We ran r2SCAN on Ru at the Σ11 (113)[1$\bar{1}$0] symmetric tilt grain boundary in bcc Mo (solute on the Mo site 2.0 Å away from the interface plane, boundary area of 0.99 nm² per solute atom) (remark: this method missed its lab check) and found that its energy change on moving the solute from a substitutional site in bulk Mo to the segregation site is -0.76 eV.